orthorhombic HgCd2Mg2Te5 (Imm2) (+1.6% biaxial strain in the (100) plane) was studied in HSE, where its theoretical E_gap equals 1.7 eV.